Calculated properties

revPBE run on Ag6InSn (Pmm2, #25), neutral point defect V_Ag (site 4 of 4), 32-atom host supercell finished: electronic density of states near the Fermi level (within about 0.4 eV) = 0.305 states/eV per atom
GGA-PBEsol run on Ag2O (P42/nnm), neutral O interstitial, under +1.5% of biaxial strain in the (001) plane, 24-atom cell, Ag-rich finished: formation energy = 0.94 eV
MACE-MPA-0 (machine-learned potential) run on Cd3In2SnO8 (Cm, #8) finished: formation energy per atom = -1.46 eV per atom
DFT-LDA run on GaBSb2 (R3m, #160), neutral point defect V_Sb (next to 1 B and 3 Ga), 28-atom host supercell finished: electronic density of states near the Fermi level (within about 0.4 eV) = 0.184 states/eV per atom
LAK run on 3R-MoS2 (R3m, #160), 2D form, layer count 2 finished: calculated band-gap energy = 1.29 eV
GGA-PBEsol run on LuYO3 (C2/m, #12) finished: formation energy per atom = -3.61 eV per atom
GGA-PBE run on NiZnInSb (P3m1, #156), (11-20) slab, 6.4 Å thick layer finished: calculated band-gap energy = 0.00 eV
r²SCAN run on Ni3Al4 (C2/m, #12), (001) slab, 9.1 Å thick layer finished: calculated band-gap energy = 0.00 eV
PET-OMat-S+D3(BJ) (machine-learned potential) run on HfZr2S6 (P-3m1), Ti substituting for Hf, 1 in 4 finished: energy of substitution = 1.14 eV
PW91 run on VSe (P6_3/mmc, #194), (11-20) slab, 7.3 Å thick layer (remark: not the ground state) finished: magnetic moment per atom = 0.97 μB/atom
DFT-LDA run on NbWTe4 (P-6m2), neutral Nb vacancy, 24-atom cell finished: electronic density of states near the Fermi level (within about 0.4 eV) = 0.338 states/eV per atom
DFT-LDA run on SnS2 (I-42d, #122) finished: calculated lowest direct band-gap energy E_dir = 1.432 eV [experiment: SnS2 (CdI2 type, P-3m1): smallest direct gap 2.88 eV (single crystal, forbidden direct transitions, optical absorption)]
r²SCAN run on Mg2Si (Fm-3m), neutral Si vacancy, 24-atom cell (remark: doubtful: the moment doesn't fit the electron count, so bands are partly filled on this k-mesh) finished: net μ_spin per cell = 0.813 μ_B, maximum atom-resolved spin moment = 0.014 μ_B
MS2 run on MoAlSi (P3212) finished: electronic density of states near the Fermi level (within about 0.4 eV) = 0.438 states/eV per atom
r²SCAN run on BaCu2Se2 (I4/mmm, #139), point defect As_Se, 1/10 substitution finished: lattice constant a = 4.059 Å, lattice parameter c = 13.09 Å, average distance from the dopant site to its 4 nearest neighbors = 2.409 Å, volume change per atom = 0.220 %
GGA-PBE run on Al2PAs (P3m1, #156), (11-20) slab, 5.9 Å thick layer finished: specific surface energy = 0.76 J/m^2
GGA-PBE run on BaPbSn2O6 (Amm2, #38), neutral point defect Pb_Sn, 30-atom host supercell finished: calculated max. energy gap near EF = 0.651 eV, calculated energy separation between the highest filled and lowest empty states = 0.651 eV
Stillinger-Weber (force field) run on Cd10SeSTe8 (Cm, #8) finished: bulk modulus K = 45 GPa
HSE06@PBE run on Ge (Cmcm, #63), (001) slab, 13.2 Å film with H-terminated surfaces (remark: doubtful: the k-points may have missed a band edge, or a crossing of bands) finished: CBM depth below vacuum = 3.65 eV
revPBE run on SnSiC2 (P6_3mc, #186), point defect Bi_Sn, x_Bi = 25% finished: net μ_spin per cell = 1 μ_B, maximum atom-resolved spin moment = 0.254 μ_B
GGA-PBEsol run on Ga2AlPAs2 (P3m1), (11-20) surface, 4.0 Å film finished: CBM depth below vacuum = 3.78 eV
GGA-PBEsol run on CoCu4 (C2/m, #12), (100) slab, 10.9 Å thick layer finished: E_vac − EF = 4.78 eV
GGA-PBE run on PdTe2 (P-3m1, #164), (11-20) slab, 10.1 Å thick layer finished: electronic density of states near the Fermi level (within about 0.2 eV) = 0.491 states/eV per atom
MACE-MPA-0+D3(BJ) (machine-learned potential) run on Cs2H4AsPO8 (Pm, #6) (remark: doubtful: the cell and its end members may not have kept one structure) finished: energy of mixing ΔE_mix (reference states: CsH2PO4 and CsH2AsO4, both in space group P21/m) = 0.955 meV/atom
GGA-PBE run on θ-Al2O3 (C2/m, #12), (100) slab, 11.6 Å thick layer finished: ⟨dNN⟩ = 1.800 Å, film thickness t from the outermost nuclear positions = 9.707 Å, smallest interatomic separation = 1.763 Å
PET-OMAD-S (machine-learned potential) run on Si4GeC3 (P-43m), neutral C interstitial, 32-atom cell, from the pure elements finished: formation energy = 1.40 eV
GGA-PBEsol run on Mn3Ir (P6_3/mmc, #194), (10-10) slab, 13.4 Å thick layer (remark: doubtful) finished: E_vac − EF = 4.95 eV
r²SCAN run on w-BN (P6_3mc, #186) finished: calculated band-gap energy = 5.74 eV [experiment: BN (h-BN, P63/mmc): band gap 6.1 eV]
DFT-LDA run on SiGe3S4Se4 (P1, #1), neutral point defect V_Ge (site 1 of 3), vs. pure elements, 36 atoms/cell finished: formation energy = 2.59 eV
PW91 run on Na2AgBi3S6 (P-1, #2), point defect Zn_Bi (site 2 of 2), 1/6 substitution finished: calculated max. energy gap near EF = 1.055 eV, calculated energy separation between the highest filled and lowest empty states = 0.000 eV
GGA-PBEsol run on alpha-cristobalite SiO2 (P41212), (001) surface, 5.3 Å film finished: ⟨dNN⟩ = 1.572 Å, film thickness t from the outermost nuclear positions = 3.905 Å, smallest interatomic separation = 1.523 Å
GGA-PBE run on Si4C2SnGe (Pm, #6) finished: volume = 17.0 Å^3/atom